Calculated properties

Task: estimate the r2SCAN+rVV10//rev-vdW-DF2 result for the reaction Mo(CH2CHCH2)Cp(CO)* → Mo(CH2CHCH2)(CO)* + (Cp)* on Mo(111) (remark: this method puts whole depositions too far uphill).
Answer: reaction energy (each species adsorbed separately) -0.41 eV

Q: What does optB88-vdW//rev-vdW-DF2 give for C$_2$H$_4$(ads) → 2 CH$_2$(ads) on Ru(0001) (remark: not checked against measurements)?
A: The reaction energy (each species adsorbed separately) is -0.03 eV.